Computed values

When K9HC13O(OH)8 (space group P1) is calculated with r2SCAN+rVV10, the incompressibility is 39 GPa.
When the (0001) surface of Ti12Tl5C8 (space group R3m) is calculated with r2SCAN (remark: on (0001), next to Tl), the r²SCAN barrier height ΔE‡ for dissociating adsorbed H₂O is 1.50 eV, the DFT-r2SCAN reaction barrier for H₂O dissociation starting from the free molecule and clean surface is 1.36 eV, the adsorption energy ΔE_ads of H₂O dissociated into neighboring fragments, calculated with r2SCAN is 0.86 eV and the r2SCAN transition-state energy for H₂O dissociation is 1.36 eV.
We ran r2SCAN on cubic Pt₃In₃Ge₄ (space group Im3̄m) and found that its formation energy from the elements is -0.37 eV per atom.
When Ta2WC3 (space group R-3m) is calculated with r2SCAN, the net magnetization is 0.00 Bohr magnetons per atom.
We ran r2SCAN on monoclinic TiAgAl (space group P2/m) and found that its incompressibility is 114 GPa.
When tetragonal Mg₂Ni₃Al₂(001) surface (space group I4/mmm) (no spin) is calculated with r2SCAN, the specific surface energy is 0.81 J m⁻².
When tetragonal La₃CuO₃Se₂ (space group P4/nmm) is calculated with r2SCAN, the incompressibility is 78 GPa.
We ran RPBE on orthorhombic Rh₂SnTe(101) surface (space group Pmn2₁) (remark: on the Te side of (101), nearest to Rh) and found that its RPBE energy barrier for dissociative chemisorption of H₂(g) is 0.22 eV and its RPBE transition-state energy for H₂ dissociation is 0.22 eV.
When a H interstitial defect in orthorhombic Sc₄Mg₂HfTaAs₈ (space group Cmmm) is calculated with r2SCAN, the binding energy of a single interstitial H atom is -0.86 eV, the volume change on inserting one H atom is 4.9 Å3 and the M_tot(host cell + one H atom) − M_tot(host cell) is 0.00 μ_B.
We ran r2SCAN on tetragonal Fe₉Co₂Cu (space group P4/mmm) and found that its ρ is 8.13 g/cm^3, its energy relative to the most stable decomposition products is 44 meV atom⁻¹, its crystal binding energy relative to isolated atoms is 4.66 eV per atom and its electronic density of states at the Fermi level N(EF) is 0.59 per eV per atom.
When trigonal GdCu₁₈In₉Ga₈O₃₆ (space group P3̄m1) is calculated with r2SCANh (remark: the magnetic order is undecided), the net magnetization is 0.10 Bohr magnetons per atom.
We ran r2SCAN on hexagonal Sc₂SbSe (space group P6₃/mmc) and found that its crystal elongation from the Wulff construction is 1.28, its Wulff shape flatness is 1, its dominant facet family's share of the equilibrium crystal shape (ECS) area is 50 %, its ⟨γ⟩_Wulff is 0.83 J m⁻², its E_form (5 nm NP) is -1.323 eV per atom and its particle sphericity from the Wulff construction is 0.93.
We ran r2SCAN on hexagonal Ti₂BO (space group P6̄m2) and found that its incompressibility is 225 GPa.
We ran r2SCAN on Rb2BaTi2O6 (space group I4/mmm) and found that its shear modulus G is 34 GPa and its E is 89 GPa.
We ran r2SCAN on orthorhombic GeNb₂Mo₄S₁₂ (space group Pnnm) and found that its shear modulus G is 39 GPa and its E is 95 GPa.
We ran r2SCAN on tetragonal OsBeSi(110) surface (space group I4mm) and found that its specific surface energy is 2.33 J m⁻².
We ran r2SCAN on orthorhombic ordered Zr₀.₅Ti₀.₅Si₂ (space group Amm2) and found that its net magnetization is 0.00 Bohr magnetons per atom.
We ran r2SCAN on Cs2Rb2BaSrTh2O8 (space group P2) and found that its atomic volume is 21.1 Å3/atom.
When monoclinic Na₂HfTeO₆(112) surface (space group P2₁/c) is calculated with r2SCAN, the specific surface energy is 1.53 J m⁻².
We ran r2SCAN on a neutral Ni vacancy in W3Ni4Pt2 (space group Cmcm) (Ni-rich) and found that its formation energy E_f is 1.93 eV.
When antifluorite K2Se (space group Fm-3m) is calculated with HSE06, the theoretical min. direct gap is 3.13 eV.
When the (201) surface of Zn3GeTe5 (space group P1) is calculated with r2SCAN+rVV10 (remark: may be polar), the specific surface energy is 0.50 J m⁻².
When a neutral S vacancy in Sr4W3S7 (space group Fm-3m) (S-rich) is calculated with r2SCAN, the formation energy E_f is 4.07 eV.
We ran r2SCAN on the (0001) surface of Nb3C2As (space group P63/mmc) (remark: on (0001), O next to Nb, H to As and Nb) and found that its adsorption energy ΔE_ads of H₂O dissociated into neighboring fragments, calculated with r2SCAN is -1.22 eV.